Simulation summary

Q: What does r2SCAN+rVV10 give for the band of the antisymmetric W-F stretch of F bonded to Ru and W (one mode per cell) at the reacting site after the step WF5* → WF4* + F* (earlier: WF6 dissociates at its bond to F) on adsorbate-free Ru(0001) (computational cell 1.0 nm² in area) (remark: such values missed their lab check in r2SCAN+rVV10; the product may have lower forms)?
A: The harmonic wavenumber is 515 cm-1.

Q: What does GGA-PBEsol give for the band of the scissor of SiH2 bonded to Cl and O (one mode per cell) at the reacting site after the step O-SiMe3* + SiH2Cl2 → O-SiH2Cl* + SiMe3Cl (earlier: SiMe3(NMe2) binds at O-H and loses NMe2 as HNMe2) on α-cristobalite SiO2(101) slab bearing 4.9 single silanols (≡Si-OH) per square nanometer of surface (computational cell 1.6 nm² in area) (remark: such values missed their lab check in r2SCAN+rVV10; the product may have lower forms)?
A: The harmonic wavenumber is 928 cm-1.

Q: What does r²SCAN give for the N–Al complex (N(O)–Al(Hf)) in ferroelectric orthorhombic HfO2 (charge +3, at a 3-fold site of O, C1 symmetry, local vibrational mode: the 2nd highest of 2, an asymmetric O-N-O stretch) (remark: its lab check passed, but had no case like this)?
A: The harmonic wavenumber is 937 cm-1 and the harmonic wavenumber (¹⁵N in place of ¹⁴N at the defect's N) is 919 cm-1.

Task: estimate the rev-vdW-DF2 result for the band of the antisymmetric Si-H stretch of SiH2 bonded to two O (one mode per cell) at the reacting site after the step O-SiH3* + H2O → O-SiH2(OH)* + H2 (earlier: SiH3(NiPr2) binds at O-H and loses NiPr2 as HNiPr2) on amorphous InGaZnO4 with 6.9 OH per nm² (1.2 nm² cell) (remark: such values missed their lab check in r2SCAN+rVV10; one small patch, and a learned potential made the glass; the product may have lower forms).
Answer: harmonic wavenumber 2060 cm-1

Task: estimate the rev-vdW-DF2 result for the band of the antisymmetric deformation of CH3 bonded to O (mixed with the antisymmetric deformation of CH3 bonded to C; umbrella of CH3 bonded to O; 2 modes per cell) at the reacting site after the step Si-H* + Hf(MeCp)2Me(OMe) → Si-Hf(MeCp)2(OMe)* + CH4 on Si(100)-(2×1), with one H on each dimer atom (1.2 nm² cell) (remark: the product may have lower forms).
Answer: harmonic wavenumber (intensity-weighted mean) 1423 cm-1

Q: What does r2SCAN+rVV10 give for the band of the antisymmetric deformation of CH3 bonded to O (4 modes per cell) at the reacting site after the step N-H* + Si(nPr)(OMe)3 → N-Si(nPr)(OMe)2* + MeOH on β-Si3N4(0001) with 6.0 NH2 and 6.0 NH per nm² (1.5 nm² cell) (remark: such values missed their lab check in r2SCAN+rVV10; the product may have lower forms)?
A: The harmonic wavenumber (intensity-weighted mean) is 1486 cm-1 and the harmonic wavenumber with D in place of H is 1072 cm-1.

Task: estimate the RPBE at r2SCAN's lattice result for N on O's site next to N on O's site in rhombohedral LaAlO3 [R-3c] (charge 0, C1 symmetry, local vibrational mode: the only one found about its light atoms) (remark: its lab check passed, but had no case like this).
Answer: harmonic wavenumber 810 cm-1

Q: What does r2SCAN+rVV10 give for a gain peak (mostly the antisymmetric deformation of CH3 bonded to Si) in the infrared difference spectrum (after less before, reacting groups only, field normal to the surface, 20 cm-1 line width) of the step O-H* + SiMe3(NMe2) → O-SiMe3* + HNMe2 on hydroxylated monoclinic ZrO2(001), with 7.5 bridging OH per nm² (1.1 nm² cell) (remark: such values missed their lab check in r2SCAN+rVV10; the product may have lower forms)?
A: The harmonic wavenumber is 1464 cm-1.

Q: What does r2SCAN+rVV10 give for the band of the symmetric C-H stretch of CH3 bonded to Si (2 modes per cell) at the reacting site before the step O-H* + O-SiMe2(NMe2)* → (O)2SiMe2* + HNMe2 (earlier: SiMe2(NMe2)2 binds at O-H and loses NMe2 as HNMe2) on OH-terminated α-Al2O3(0001) with 15.3 bridging OH nm⁻² (computational cell 1.4 nm² in area) (remark: such values missed their lab check in r2SCAN+rVV10)?
A: The harmonic wavenumber (intensity-weighted mean) is 3001 cm-1, the anharmonic wavenumber (Morse estimate) is 2873 cm-1 and the harmonic wavenumber with D in place of H is 2156 cm-1.